First-principles data

1. RbIn(PO4)(OH) (P43212): r2SCAN calculated density 4.16 g/cm^3 [measured: RbIn(PO4)(OH) (tetragonal): density 4.2 g/cm³ (calculated from X-ray cell)]
2. Y$_7$Cu$_3$ (P6$_3$mc): r2SCAN atomic volume 26.6 A^3/atom
3. Y$_6$GeSe$_3$S$_2$ (C2/m): r2SCAN wavelength of the dip in R(λ) 610 nm, reflectivity at the bottom of the spectral dip 16 %
4. LaPdCrO6 (P-31c): r2SCAN Curie transition temperature 20 K, T$_{MF}$ 26 K, paramagnetic Curie–Weiss temperature 26 K, magnon energy bandwidth 19 meV, spin-wave exchange stiffness D 60 meV Å², exchange stiffness A 0.21 pJ/m
5. CaTmAgTe$_3$ (P2$_1$/m): HSE06 (remark: 4f levels left out) calculated electronic band gap 1.18 eV
6. CrFe$_{14}$Al (P4/mmm): r2SCAN Al NQCC (absolute value) 0.718 MHz, highest nuclear quadrupole resonance frequency of aluminum 0.215 MHz
7. La8Mg2Zn (C2/m): r2SCAN volume-specific absorption cross-section σ$_{abs}$/V of a small sphere in H₂O (400–700 nm) 17 μm²/μm³, volume-specific absorption cross-section σ$_{abs}$/V of a small sphere in H₂O (700–1350 nm) 3.9 μm²/μm³
8. Sc$_9$Mg$_3$O$_2$ (P$\bar{3}$m1): r2SCAN shear modulus G 49.8 GPa, Young's modulus 122 GPa, Poisson ratio 0.22, calculated density 3.04 g/cm^3, B 72.5 GPa, A$_U$ 0.62
9. Y$_6$TcI$_{10}$ (P$\bar{1}$): r2SCAN+rVV10 E_above_hull 0.0 meV/atom, cohesive energy per atom 4.13 eV per atom, calculated density 5.04 g/cm^3, E$_{form}$ (SOC) -1.332 eV per atom
10. Mg$_2$ScTaN$_4$ (P2/m): r2SCAN b-axis electron effective mass 0.23 m_0, effective mass of electrons at an angle of 2° to [101] 0.33 m_0, effective mass of electrons at an angle of 2° to [10$\bar{1}$] 1.5 m_0
11. ZnAl$_3$ (Cmmm): r2SCAN Zn 3d electron count per atom (filled states) 9.9, occupied Zn 3d band center relative to the Fermi level -7.92 eV, Al 3p electron count per atom (filled states) 2.3, occupied Al 3p band center relative to the Fermi level -4.54 eV
12. Y$_2$NiSi (P2$_1$/m): r2SCAN C$_{11}$ 125 GPa, C$_{12}$ 55.4 GPa, C$_{13}$ 47.4 GPa, C$_{22}$ 137 GPa, C$_{23}$ 71.2 GPa, C$_{33}$ 128 GPa
13. ScNbRh2 (P4/mmm): r2SCAN energy width ΔE of the hyperbolic window 0.00 eV, average interband contribution to Im(ε) in the 800–2500 nm range 34
14. Rh$_5$Al (Cmmm): r2SCAN EFG V$_{zz}$ (Al) -0.41 ×10²¹ V/m², EFG asymmetry (Al) 0.27, Al NQCC (absolute value) 1.44 MHz, highest nuclear quadrupole resonance frequency of aluminum 0.425 MHz
15. K2Cu2IrO6 (R-3m): r2SCAN atomic volume 14.2 A^3/atom
16. CuGa$_2$ (I4/mcm): r2SCAN ħω_p 9.39 eV, v$_F$,rms 12.9 ×10⁵ m/s, figure of merit ρ$_{0λ}$ 7.51 ×10⁻¹⁶ Ω m², plasma frequency along the direction where it is lowest 9.32 eV, largest principal plasma frequency 9.52 eV, electrical resistivity times electron mean free path (ρ·λ) for transport along the best axis 7.04 ×10⁻¹⁶ Ω m²
17. NiCuZnAl (F-43m): r2SCAN Ni 3d contribution to N(E$_F$) in states per eV per Ni atom 0.45, Cu 3d contribution to N(E$_F$) in states per eV per Cu atom 0.079, Zn 3d contribution to N(E$_F$) in states per eV per Zn atom 0.011, Al 3p contribution to N(E$_F$) in states per eV per Al atom 0.36
18. La$_2$ScMg$_5$ (I4/mmm): r2SCAN atomic volume 26.8 A^3/atom
19. Rb4TlLa3O8 (R-3m): r2SCAN m$_n$* parallel to the (001) plane 0.36 m_0, electron m* (∥ c) 0.59 m_0
20. C10H6I2 (Cc): r2SCAN+rVV10 mean atoms-in-molecules (AIM) basin volume for C 11.1 Å3, mean atoms-in-molecules (AIM) basin volume for H 6.7 Å3, mean atoms-in-molecules (AIM) basin volume for I 44.7 Å3
21. CaLaPdSn$_2$ (C2/m): r2SCAN imaginary part of the dielectric constant due to interband transitions at 0.5 eV 21, imaginary part of the dielectric constant due to interband transitions at 0.75 eV 18, imaginary part of the dielectric constant due to interband transitions at 1 eV 18, imaginary part of the dielectric constant due to interband transitions at 1.25 eV 17, imaginary part of the dielectric constant due to interband transitions at 1.5 eV 19, imaginary part of the dielectric constant due to interband transitions at 2 eV 17
22. La2CoSi (P21/m): r2SCAN mean atoms-in-molecules (AIM) basin volume for La 26.6 Å3, mean atoms-in-molecules (AIM) basin volume for Co 22.0 Å3, mean atoms-in-molecules (AIM) basin volume for Si 26.0 Å3
23. Ti3BTe (P21/m): r2SCAN real part ε$_1$ of the complex permittivity for 633 nm light 3.1, absorptive part ε$_2$ of the complex permittivity for 633 nm light 19
24. MnN (P6$_3$/mmc): r2SCAN mean atoms-in-molecules (AIM) basin volume for Mn 7.8 Å3, mean atoms-in-molecules (AIM) basin volume for N 10.6 Å3